crystal, symmetry, case, method, remark, result
Sc2NiS, Cmcm, -, r2SCAN, -, mass density 4.37 g/cm^3; decomposition energy (negative if stable) 24 meV per atom; cohesive energy 5.19 eV atom⁻¹; N(EF) 0.79 per eV per atom
RbMn4O8, Cm, -, r2SCAN, -, maximum on-site magnetic moment 3.14 Bohr magnetons; μ_0M_s 0.08 T; energy of the lowest non-ferromagnetic order relative to the ferromagnetic state -22 meV per magnetic atom
Be2Ga4Sn2GeO14, P1, -, HSE06, -, total magnetic moment per atom 0.00 μB per atom
Mg5Hf2N6, C222, -, HSE06, -, computed minimum direct band gap 3.65 eV; mass density 5.43 g/cm^3
(100) FeCo3 surface, Fm-3m, -, r2SCAN, -, surface energy γ 2.68 J m⁻²
Mn2FeAg3, P4/nmm, -, r2SCAN, -, volume 15.5 Å³/atom
SrPtO2, Pmmm, -, r2SCAN, -, total magnetic moment per atom 0.00 μB per atom
MnFeSi4, P4/mmm, -, r2SCAN, -, formation energy per atom -0.20 eV atom⁻¹
MgGeSe3, Pm, -, HSE06, -, computed energy gap 1.55 eV
Sn3SbTe2, Immm, -, r2SCAN+rVV10, -, volume 30.4 Å³/atom
UTaC2, R-3m, -, r2SCAN, -, maximum on-site magnetic moment 1.19 Bohr magnetons; μ_0M_s 0.00 T; magnitude of the spin polarization at the Fermi level 0.00 %; energy of the lowest non-ferromagnetic order relative to the ferromagnetic state -22 meV per magnetic atom
NdGdO3, Pna2_1, -, r2SCAN, 4f moments left out, maximum on-site magnetic moment 6.84 Bohr magnetons; μ_0M_s 0.00 T; energy of the lowest non-ferromagnetic order relative to the ferromagnetic state -1 meV per magnetic atom
(100) Nb3Ir4In2Sb3 surface, P-43m, -, r2SCAN+rVV10, -, surface energy γ 2.14 J m⁻²
lithium indium ditelluride, Pmc2_1, -, PBEsol's harmonic phonons, -, zero-point renormalization of the band gap at fixed lattice parameters -54 meV; electron–phonon renormalisation of the band gap at 300 K without thermal expansion -185 meV
Sr2EuMgSi2O8, P2_1/c, -, r2SCAN, -, volume 12.8 Å³/atom
Pa2NiB10, Pbam, -, r2SCAN, -, total magnetic moment per atom 0.00 μB per atom
Zr3C2Cl2, P3m1, -, r2SCAN, -, volume 17.2 Å³/atom
(010) Ca2CrRe2O12 surface, C2/c, without spin polarization, r2SCAN, -, surface energy γ 0.31 J m⁻²
SrCa6Pd3O12, C2, -, r2SCAN, -, bulk modulus 118 GPa
In2GaC, P2_1/c, -, r2SCAN, -, volume 21.6 Å³/atom
Ga5Si2As5Se4, C2, -, r2SCAN+rVV10, -, total magnetic moment per atom 0.00 μB per atom
TlAlW2O8, P-3m1, -, HSE06, -, computed minimum direct band gap 5.94 eV; computed band gap with SOC 5.73 eV
BeCr2S4, Fd-3m, -, r2SCAN, -, total magnetic moment per atom 0.00 μB per atom
BeB2S4, I-4, -, HSEsol, -, computed minimum direct band gap 3.12 eV; mass density 2.75 g/cm^3; decomposition energy (negative if stable) -19 meV per atom
Cu2PdO4, I4_1/a, -, r2SCAN+U, -, bulk modulus 42 GPa
HfTi2TaN4, I4/mmm, -, r2SCAN with the coupling to phonons, -, electronic heat capacity coefficient γel (r2SCAN functional) 21.27 mJ/(mol K²)
CuSbSe, Pnma, -, r2SCAN+rVV10, -, mass density 6.00 g/cm^3; decomposition energy (negative if stable) 19 meV per atom; cohesive energy 3.36 eV atom⁻¹
Tb2ScSe3, P-3m1, -, r2SCAN with the coupling to phonons, -, electronic heat capacity coefficient γel (r2SCAN functional) 14.63 mJ/(mol K²)
ZnGaAl2, P4/mmm, (212) surface, r2SCAN+rVV10, -, surface energy γ 0.92 J m⁻²
bismuth antimonide, R-3m, -, r2SCAN+rVV10, -, shear modulus 20 GPa; Young's modulus 50 GPa
BiGaO3, Amm2, -, r2SCAN, -, total magnetic moment per atom 0.00 μB per atom
V2Mo3O14, P1, -, r2SCAN+U, without LO-TO splitting, highest phonon wavenumber at q = 0 (without LO–TO splitting) 1066 cm⁻¹